First-principles data

| crystal | case | functional | remark | result |
|---|---|---|---|---|
| clean (2 × 1) Si(001) surface | band of the Si-H stretch of SiH bonded to B, two Si and Sn (one mode per cell) at the reacting site after the step BH3(g) → BH2* + H* (at the two atoms of one dimer (bare Si and bare Sn)), cell area 2.4 nm² | DFT-PBEsol | the product may have lower forms | harmonic wavenumber 1989 cm⁻¹ |
| α-cristobalite SiO2(101) surface with 4.9 single silanol groups per nm² | band of the antisymmetric C-H stretch of CH3 bonded to Si (6 modes per cell) at the reacting site before the step O-SiMe3* + [AlMe2(OiPr)]2 → O-Al2Me3(OiPr)2* + SiMe4 (earlier: SiMe3(NMe2) binds at O-H and loses NMe2 as HNMe2), cell area 1.6 nm² | rev-vdW-DF2 | such values missed their lab check in r2SCAN+rVV10 | intensity-weighted ⟨ν̃_harm⟩ 3010 cm⁻¹ |
| bare Ru(0001) | band of the skeletal bend at C bonded to O, Ru and W (mixed with the skeletal bend at W bonded to four C and four Ru; the lower in wavenumber of 2 such; one mode per cell) at the reacting site after the step W(CO)5* → W(CO)4* + CO* (earlier: W(CO)6 dissociates at its bond to CO), 1.0 nm² cell | DFT-PBEsol | such values missed their lab check in r2SCAN+rVV10; the product may have lower forms | harmonic wavenumber 339 cm⁻¹ |
| hydroxylated α-Al2O3(0001), with 15.3 bridging OH per nm² | band of the O-H stretch of hydrogen-bonded OH bonded to two Al (the lower in wavenumber of 2 such; 2 modes per cell) at the reacting site before the step O-SiMe3* + TiCl4 → O-TiCl3* + SiMe3Cl (earlier: SiMe3(NMe2) binds at O-H and loses NMe2 as HNMe2), 1.4 nm² cell | rev-vdW-DF2 | such values missed their lab check in r2SCAN+rVV10 | intensity-weighted ⟨ν̃_harm⟩ 3434 cm⁻¹ |